{"formula": "monoclinic Mg4Ag5Ga2", "sg": "P2/m, monoclinic", "xc": "r2SCAN", "CIELAB lightness": 91, "redness (a*)": -1, "CIELAB b*": 0.00, "C*": 1}
{"formula": "tetragonal Bi2Cu2ScO4Te2", "sg": "I4/mmm, tetragonal", "xc": "r²SCAN+rVV10", "CIELAB lightness": 59, "redness (a*)": -1, "CIELAB b*": -8, "C*": 9}
{"formula": "monoclinic La5NbN6", "sg": "C2/m, monoclinic", "xc": "r2SCAN", "CIELAB lightness": 56, "redness (a*)": -3, "CIELAB b*": -5, "C*": 6}
{"formula": "tetragonal Sr2Au3In4Bi", "sg": "P-4m2, tetragonal", "xc": "r2SCAN", "CIELAB lightness": 80, "redness (a*)": 2, "CIELAB b*": 1, "C*": 2}
{"formula": "tetragonal Mg3Rh5Si2", "sg": "P4/mbm, tetragonal", "xc": "r2SCAN", "CIELAB lightness": 78, "redness (a*)": 1, "CIELAB b*": 6, "C*": 6}
{"formula": "tetragonal Zr6MoRh", "sg": "I4/mmm, tetragonal", "xc": "r2SCAN", "CIELAB lightness": 81, "redness (a*)": -2, "CIELAB b*": 1, "C*": 2}
{"formula": "trigonal TiAgB", "sg": "P-3m1, trigonal", "xc": "r2SCAN", "CIELAB lightness": 75, "redness (a*)": 3, "CIELAB b*": 10, "C*": 11}
{"formula": "ScCuZn3", "sg": "P21/m", "xc": "r2SCAN", "CIELAB lightness": 81, "redness (a*)": 0.00, "CIELAB b*": 3, "C*": 3}
{"formula": "orthorhombic ErNiSi3", "sg": "Cmmm, orthorhombic", "xc": "r2SCAN", "CIELAB lightness": 76, "redness (a*)": 0.00, "CIELAB b*": 0.00, "C*": 0.00}
{"formula": "orthorhombic Na2Tl", "sg": "C222_1, orthorhombic", "xc": "r2SCAN", "CIELAB lightness": 86, "redness (a*)": 0.00, "CIELAB b*": -1, "C*": 1}
{"formula": "TaPtGe", "sg": "Pnma", "xc": "r2SCAN", "CIELAB lightness": 74, "redness (a*)": 0.00, "CIELAB b*": 0.00, "C*": 0.00}
{"formula": "LaPtSn3", "sg": "P21/m", "xc": "r2SCAN", "CIELAB lightness": 82, "redness (a*)": -1, "CIELAB b*": 1, "C*": 2}
{"formula": "stannite-type Cu2ZnSnSe4", "xc": "r2SCAN", "CIELAB lightness": 58, "redness (a*)": -3, "CIELAB b*": 2, "C*": 3}
{"formula": "Cu3Au4", "sg": "C2/m", "xc": "r2SCAN", "CIELAB lightness": 84, "redness (a*)": 2, "CIELAB b*": 10, "C*": 10}
{"formula": "Ca3Pd7Zn2", "sg": "R-3m", "xc": "r2SCAN", "CIELAB lightness": 81, "redness (a*)": 2, "CIELAB b*": 3, "C*": 4}
{"formula": "hexagonal BaNi2In9", "sg": "P6/mmm, hexagonal", "xc": "r2SCAN", "CIELAB lightness": 86, "redness (a*)": 1, "CIELAB b*": 3, "C*": 3}